DFT results

amorphous In-Ga-Zn-O (In:Ga:Zn = 2:1:1), O atom (bonded to 2 In and 1 Ga; 3.61 Å from the defect) at an O vacancy holding one H (charge +1; as H on metal; the missing O was bonded to 2 In and 1 Ga; nearest metals In at 2.1 Å, In at 2.4 Å, Zn at 2.6 Å, Ga at 2.7 Å and Zn at 3.1 Å) by HSE06 on r2SCAN geometries (remark: such values missed their lab check; a learned potential made the glass) → C_Q(¹⁷O) 6.28 MHz
an extra Li atom in amorphous silicon oxycarbide with 9% C and no H, charge +1, mean over cells by r²SCAN (remark: not checked against measurements; the glass is a bond-switching model) → Em (10 Å, from lowest-energy site) 0.78 eV
the reaction SiCl2I2* → SiClI2* + Cl* on Ni-terminated δ-Ni2Si(100) (axes b < a < c) by rev-vdW-DF2 (remark: not checked against measurements; a bond is so stretched that an adsorbate may be little more than its pieces) → energy of reaction with all species adsorbed separately -1.59 eV
splitting of surface-bound Ta(NH2)Cl5 into surface-bound TaCl5 and NH2 on the nitrogen-terminated (10-11) face of the epsilon phase of TaN by harmonic transition-state theory on r2SCAN+rVV10//rev-vdW-DF2 (remark: the same calculation in rev-vdW-DF2 missed its lab check on barriers; further bonds break past the saddle) → lg(k_fwd/s⁻¹) at 200 °C 8.9, lg(k_fwd/s⁻¹) at 300 °C 9.7, lg(k_fwd/s⁻¹) at 400 °C 10.4, log10(k_rev/s⁻¹) at 300 °C, per site at unit coverages -13.2
the aqueous reaction H2O2 + [SiH2(OH)(BH3)]⁻ → H2O + [SiH2(OH)(OBH3)]⁻, undissociated molecules at 1 mol/L in pure water, no explicit solvent by DLPNO-CCSD(T)/CBS//B3LYP-D4 plus ωB97M-V/SMD solvation (remark: checked against only a few measurements) → G(products) − G(reactants) at 25 °C -489.1 kJ/mol
product complex of the gas-phase protolysis Rh(acac)3 + HI → Rh(acac)2I + Hacac, singlet; Hacac: acetylacetone (enol), acac: acetylacetonate by ωB97X-D3(BJ) → H–O distance (bond formed in the reaction) 0.99 Å, MBO(H–O) for the bond formed during the reaction 0.90
Si-I, Co_Si defect, N↑ − N↓ equivalent to 2 μB at q = -1 and 3 μB at q = -2 by HSE06 → total mass-weighted distortion ΔQ (-1/-2) 1.64 amu^½ Å, max. atomic displacement, -1/-2 0.10 Å
electron-induced loss of a singly charged chlorine cation from gas-phase SnCl2 leaving neutral SnCl and 2 free electrons by ωB97M-V//ωB97X-D3(BJ) (remark: not checked against measurements) → thermochemical threshold at 0 K 16.90 eV
reaction ScCp2Cl(g) + 4 Al(CH3)3(g) + H2(g) → Al3Sc(s) + AlCl(g) + 2 CpH(g) + 12 CH3(g) by r2SCAN+rVV10//rev-vdW-DF2 (remark: this method missed its lab check, putting depositions too far uphill) → electronic contribution to the reaction energy 22.91 eV, reaction free energy at 200 °C with each gas at 1 bar 16.16 eV, reaction free energy at 300 °C with each gas at 1 bar 14.95 eV, reaction free energy at 400 °C with each gas at 1 bar 13.76 eV
wurtzite-type ZnO(0001) capacitor with N-terminated TaN(111) electrodes at zero bias, sharp-interface monodomain model, 8 cation planes, TaN (NaCl prototype, Fm-3m) strained to the film's in-plane cell by r2SCAN+rVV10 (remark: not checked against measurements) → lower principal value of the electrode's lattice-mismatch strain when fitted to the film (positive if stretched) 4.0 %, maximum in-plane principal strain applied to the electrode to match the film (positive for tension) 4.0 %
a-Si3N4 slab terminated by NH2 (4.3 nm⁻²) and NH (4.3 nm⁻²), reaction N-H* + MoCp2H2 → N-MoH2(C5H5)* + CpH (MoCp2H2 = bis(cyclopentadienyl)dihydridomolybdenum), at a gas pressure of 10 Pa, in a 1.16 nm² simulation cell by transition-state theory on optB88-vdW//r2SCAN+rVV10 (remark: not checked against measurements; its edge-sharing tetrahedra may be unusually reactive; one patch of a glass that a learned potential made; the slab has a lower form) → Arrhenius activation energy for desorption of the gaseous product at 250 °C 1.09 eV, 250 °C desorption rate constant of the gaseous product, as log10(k/s⁻¹) 8.3
wurtzite-type GaN with neodymium substituted on 4.17% of the cation sites, 0 GPa, Ga46Nd2N48 quasirandom supercell, single configuration by HSE06 (remark: not checked against measurements) → a-axis lattice constant 3.216 Å, c lattice parameter 5.215 Å
NiAs-type CuSn by r2SCAN with spin–orbit coupling (remark: not checked against measurements) → ballistic conductance per unit area across the (0001) plane 0.801 ×10¹⁵ S/m², ballistic conductance per unit area across the (10-10) plane 0.836 ×10¹⁵ S/m², ballistic conductance per unit area across the (11-20) plane 0.838 ×10¹⁵ S/m², ballistic conductance per unit area across the (10-11) plane 0.810 ×10¹⁵ S/m², direction-averaged specific Sharvin conductance 0.810 ×10¹⁵ S/m²
aqueous-phase Ge-H cleavage reaction between HF and the Ge(GeH3)2(SiH3)-H cluster representing SiGe, 3 additional explicit water molecules, 1 M etchant, direct pathway without adduct formation by ωB97M-V/SMD//B3LYP-D4 (remark: this method missed its lab check; ωB97M-V's barriers for Ge and SiGe are far above those from measured etch rates) → gas-phase electronic energy term in the Gibbs free energy barrier ΔG‡ at 25 °C 186.6 kJ/mol, continuum solvation contribution to the Gibbs energy of activation at 25 °C -79.2 kJ/mol, vibrational zero-point term in the activation Gibbs energy at T = 25 °C -7.2 kJ/mol, thermal enthalpy part of the Gibbs energy barrier at 25 °C 3.9 kJ/mol, −TΔS‡ at 25 °C 43.4 kJ/mol
the gas-phase dissociation MoCl3Br → MoCl2Br + Cl by r2SCAN-D4//ωB97X-D3(BJ) (remark: not checked against measurements) → bond strength (BDE, 0 K) 3.67 eV
elementary step SiCl3I* → SiCl2I* + Cl* at the Co/Si-terminated (100) surface of CoSi by rev-vdW-DF2 (remark: DFT didn't follow the whole path) → transition-state Si–Cl bond length for the bond being broken 2.13 Å, ν_imag of the transition state (magnitude, slab frozen) 83 cm-1, Bader charge on the adsorbate in the transition state (net) -0.15 e, ZPE correction to the forward barrier -0.01 eV
the gas-phase dissociative electron attachment e⁻ + MoMe → Mo⁻ + CH3 by r2SCAN-D4//ωB97X-D3(BJ) (remark: not checked against measurements) → thermochemical threshold at 0 K 1.62 eV
rhombohedral ZnInGaO4 (R3m), Ti_Ga defect by r²SCAN → Bader charge on Ti for defect charge state q = +1 2.31 e
4H-SiC, Ag_i defect, spin-polarized, total moment 1 μB at charge state 0 and 0 μB at charge state -1, not the lowest-energy structure but a metastable one at charge state -1 by HISS (remark: one charge is never the lowest (negative U); such values missed their lab check) → PL FWHM (0 K, hole capture, initial charge -1) 0.41 eV
bare Cu(111) versus α-cristobalite SiO2(101) with 4.9 single silanols per nm², initial uptake of HfCl4 with no inhibitor, precursor supplied at 10 Pa by transition-state theory on optB88-vdW//r2SCAN+rVV10 (no better than guessing on published processes) (remark: r2SCAN+rVV10 missed its lab check on sticking probabilities; first steps on ideal surfaces, not a film's selectivity; the limits are for a further step that takes 1 s or no time; this approach missed its lab check on selectivity; uptake on hydroxylated cristobalite may be too high) → lower limit of log10 of the uptake rate on Cu(111) over that on hydroxylated cristobalite (150 °C) -8.1, lower limit of log10 of the uptake rate on Cu(111) over that on hydroxylated cristobalite (250 °C) -9.6, lower limit of log10 of the uptake rate on Cu(111) over that on hydroxylated cristobalite (350 °C) -10.6, upper limit of log10 of the uptake rate on Cu(111) over that on hydroxylated cristobalite (150 °C) 0.0, upper limit of log10 of the uptake rate on Cu(111) over that on hydroxylated cristobalite (250 °C) 0.0, upper limit of log10 of the uptake rate on Cu(111) over that on hydroxylated cristobalite (350 °C) 0.0
amorphous In-Ga-Zn-O (In:Ga:Zn = 5:1:3), In atom (bonded to 6 O at 2.09 to 2.35 Å), defect-free quenched configuration #4 by r²SCAN (remark: such values missed their lab check, which had only other elements; a learned potential made the glass) → ¹¹⁵In C_Q -125 MHz, EFG asymmetry parameter η 0.68
O3 adsorbed on fluorinated rutile TiO2(110), with 5.2 terminal F and 5.2 bridging F per nm², coverage 0.87 per nm², intact by rev-vdW-DF2//r2SCAN+rVV10 (remark: not checked against measurements; depends on the slab's thickness; the surface is metastable, as it has a lower form) → adsorbate binding energy Eb (more negative = stronger binding) -0.16 eV
gaseous TMDSO, name: 1,1,3,3-tetramethyldisiloxane by binary-encounter-Bethe (BEB) theory on Hartree-Fock orbitals with an ωB97M-V threshold (remark: not checked against measurements) → 100 eV total electron ionisation (EI) cross-section 18.7 Å², 200 eV total electron ionisation (EI) cross-section 14.7 Å², 500 eV total electron ionisation (EI) cross-section 8.57 Å², 1000 eV total electron ionisation (EI) cross-section 5.18 Å²
bare Mo(110) slab, inhibitor layer of tris(dimethylamino)(methyl)silane (bound by SiMe(NMe2)3 → SiC5H15N2* + C2H6N*), simulation cell cross-section 1.54 nm² by rev-vdW-DF2//r2SCAN+rVV10 (remark: r2SCAN+rVV10 missed its lab check on layers' densities and losses) → saturation coverage θ_sat (filled until no sites remain or further molecules gain over 1.7 eV less than the first) 1.3 molecules per nm²
cubic C (Fd-3m), Mg_C defect, charge 0, spin 1, about C3v symmetry, nucleus: C with 4 C at 1.53 to 1.54 Å, 3.7 Å from the atom with the most spin, mean of 6 alike by r2SCAN on HSE06 geometries → Voronoi spin population of the atom 0.010 electrons
amorphous Ga2O3, Ga atom (bonded to 4 O; 3.21 Å from the defect) at an O vacancy holding one H (charge -1; as H on metal; the missing O was bonded to 3 Ga; nearest metals Ga at 1.6 Å, Ga at 1.9 Å, Ga at 2.4 Å, Ga at 3.2 Å and Ga at 3.5 Å) by LAK on r2SCAN geometries (remark: such values missed their lab check; a learned potential made the glass; metals trap two of the electrons, and in HSE06 such forms are almost never as stable as charge +1) → ⁷¹Ga quadrupolar coupling constant C_Q 10.5 MHz
alpha-cristobalite SiO2(101) with 4.9 surface OCH3 sites/nm², reaction BuSH → SBu* + H* (by S-H scission, opening one of the surface's Si-O bonds; BuSH = butanethiol), simulation cell cross-section 1.63 nm² by rev-vdW-DF2//r2SCAN+rVV10 (remark: r2SCAN+rVV10 missed its lab check on barriers) → activation barrier relative to the adsorbed state 1.86 eV, transition-state energy referenced to the reactants at infinite separation 1.44 eV
interstitial H near the interface of SiO2 on Si(110), 0.0 Å into the Si from interface 2, bonded to 1 O at charge +1, bonded to 1 Si at charge -1, Fermi level at the VBM of Si, against H2 molecules by HSE06 (remark: one site in one model; its depth differs with its charge; not checked against measurements) → formation energy of the defect with charge q = +1 0.37 eV
amorphous In-Ga-Zn oxide (In:Ga:Zn = 10:1:1), In atom (bonded to 5 O; 3.08 Å from the defect) at interstitial H (charge -1; as a hydroxyl; nearest metals Ga at 2.4 Å, In at 2.8 Å, In at 3.0 Å, In at 3.1 Å and In at 3.1 Å) by r²SCAN (remark: not checked against measurements; a learned potential made the glass; metals trap two of the electrons, and in HSE06 such forms are almost never as stable as charge +1; includes a lasting rearrangement of the glass; without the cell's charged background, about 0.2 eV higher per unit of positive charge; with the core hole its sign may differ) → In 1s BE shift (initial state only) vs. mean In BE of the defect-free film 0.20 eV, initial-state indium 1s core-electron binding energy minus that of the same atom without the defect -0.01 eV
Si0.5Ge0.5(100)-(2×1) with Cl-capped dimers (one Cl per dimer atom) and adsorbed Mo(CO)6, 0.82 intact molecules per nm² by r2SCAN+rVV10 (remark: one random arrangement of the alloy) → surface deformation energy 0.15 eV, E_def(adsorbate) 0.00 eV, interaction energy between the deformed adsorbate and the deformed surface -0.61 eV, non-local van der Waals contribution to the adsorption energy -0.49 eV
Cu(111) (clean surface), O atom (bonded to H and O) of intact adsorbed H2O2, 1.14 nm⁻² coverage by PBEsol ΔSCF on r2SCAN+rVV10 geometries (remark: not checked against measurements; at best metastable, as a reacted form is lower) → O 1s binding energy shift vs. O bound to H and O in gaseous H2O2, after adding the work function of the adsorbate-free surface -4.08 eV
gaseous ZrH2F2⁻, doublet, anion of: difluorodihydridozirconium by ωB97X-D3(BJ) → ZPE correction 0.352 eV, smallest harmonic wavenumber 115 cm-1, maximum harmonic vibrational wavenumber 1470 cm-1